Calculated properties

As3FePSi4 (P1) was studied in DFT (PBEsol), where its energy relative to the composition-weighted average of FeSi4P4 and FeSi4As4 in their P1 forms equals 11.08 meV atom⁻¹.